1. trigonal ordered Ga<sub>0.5</sub>Al<sub>0.5</sub>As<sub>0.5</sub>Sb<sub>0.5</sub> [P3m1, no. 156], (11-20) slab, 8.5 Å thick film: DFT (LDA) EA 4.2 eV
2. zinc-blende AlP [F-43m], (110) surface, 9.7 Å film: PBE+D3 EA 4.7 eV
3. HfTiO4 [I41md], (110) surface, 9.4 Å film: DFT-PBEsol EA 4.6 eV
4. Al2BN3 [Cmc21], (100) surface, 13.4 Å film: PBE0@PBE EA 1.4 eV